DFT results

At the HSE06 level, Al_Co in ZrCo4Au (space group No. 216) (1-in-16 replacement) (remark: doubtful) shows a total spin magnetic moment of the cell of 25.97 μ_B. At the HSE06 level, CaAg2GeF8(010) surface (space group No. 65) (thickness t = 11.4 Å) shows an electron affinity χ of 3.66 eV.